formula & symmetry & case & functional & result & measured \\
\hline
RbVTe3 & C2221 & on the lattice of CsVTe3 & vdW-DF-cx & calculated energy band gap 0.00 eV & - \\
orthorhombic ordered Mg₀.₂₅Zn₀.₇₅S₀.₅Se₀.₅ & Amm2 & - & evGW0@PBEsol & calculated energy band gap 3.10 eV & - \\
Cu3Sn & P63/mmc & +3% biaxial strain in the (11-20) plane & DFT-HSE06 & calculated energy band gap 0.00 eV & unstrained Cu3Sn (phase not stated): band gap = 0 eV (a metal, no gap) \\
cubic LiCsSO₄ & F-43m & - & AM05 & calculated smallest valence-to-conduction band gap at the same k-point 5.524 eV & - \\
tetragonal Al₃Zn₂Nb & P4/mmm & - & DFT-HSE06 & near-Fermi-level density of states (DOS, window half-width ≈ 0.2 eV) 0.285 states/eV per atom & - \\
trigonal VTa₂Si₂C₅ & P3m1 & - & DFT-r2SCAN & V/N 12.0 Å^3/atom & - \\
tetragonal ZrSc₂In₂ & I4/mmm & - & r2SCAN+SOC & near-Fermi-level density of states (DOS, window half-width ≈ 0.2 eV) 1.018 states/eV per atom & - \\
monoclinic Ni₅CoFe₂ & P2/m & - & DFT-PBEsol & near-Fermi-level density of states (DOS, window half-width ≈ 0.4 eV) 0.926 states/eV per atom; spin polarisation in the vicinity of the Fermi level -50.32 %; Voigt–Reuss–Hill shear modulus 109.5 GPa; VRH-averaged elastic modulus E 282.7 GPa; highest Γ-point phonon frequency of the simulation cell 290.2 cm-1; largest single-site spin moment (m_max) 2.726 μ_B & - \\
La2HfN & Immm & - & WC & near-Fermi-level density of states (DOS, window half-width ≈ 0.2 eV) 0.919 states/eV per atom; average Fermi velocity 2.995 10⁵ m/s & - \\
C15 Co₂La & Fd-3m & - & PBEsol+DMFT & largest lasting magnetic moment of any d shell in the paramagnetic regime 0.488 μ_B; maximum instantaneous local moment of a d shell 1.530 μ_B; m*/m_band 1.874 & - \\
tetragonal BiCa₄Se₂I & I4/mmm & - & HLE16 & average ε∞ 5.981; direction-averaged n(0) 2.446 & - \\
hexagonal PF₅ & P6₃/mmc & at a pressure of 0.5 GPa & DFT (LDA) & V/N 11.4 Å^3/atom & - \\